Simulation summary

With DD-PBE0 on HSE06 geometries, we obtain for Ca_Si in 4H-silicon carbide (P63mc, hexagonal) (4H polytype, charge 0, spin 1, on the quasi-cubic site of Si, about Cs symmetry, nucleus: Si with 4 C at 1.86 to 1.91 Å, 1.86 Å from the atom with the most spin, mean of 4 alike) (remark: the isotropic part lacks core polarization) an A_iso(²⁹Si) of 12.2 MHz and a ²⁹Si anisotropic hyperfine parameter b (with A∥ = a + 2b) of 0.23 MHz. Calculations on the F_O–Si_Zr pair in monoclinic zirconia (charge 0, spin 1/2, on the O site with 4 Zr at a mean 2.21 Å, about C1 symmetry, nucleus: Si with 3 O at 1.66 to 1.68 Å, part of the defect and with the most spin) with HSE (remark: this charge is never the stable one; the isotropic part lacks core polarization) yield an A_iso(²⁹Si) of -1583 MHz and a ²⁹Si anisotropic hyperfine parameter b (with A∥ = a + 2b) of -61.4 MHz. Calculations on the Hf_Si–Vac_N pair in beta-silicon nitride (P63/m, hexagonal) (charge -2, spin 1/2, on the N site with 3 Si at a mean 1.74 Å, about Cs symmetry, nucleus: Si with 4 N at 1.71 to 1.75 Å, 5.2 Å from the atom with the most spin, mean of 2 alike) with PBEsol on HSE06 geometries (remark: the isotropic part lacks core polarization) yield an A_iso(²⁹Si) of -6.11 MHz and a ²⁹Si anisotropic hyperfine parameter b (with A∥ = a + 2b) of -0.45 MHz. Calculations on the S_O–Sn_Si pair in quartz (silica) (P3221, trigonal) (charge +3, spin 1/2, about C1 symmetry, nucleus: Si with 4 O at 1.57 to 1.75 Å, 2.95 Å from the atom with the most spin) with r²SCAN on HSE06 geometries (remark: the isotropic part lacks core polarization) yield an A_iso(²⁹Si) of 2.63 MHz and a ²⁹Si anisotropic hyperfine parameter b (with A∥ = a + 2b) of -0.35 MHz.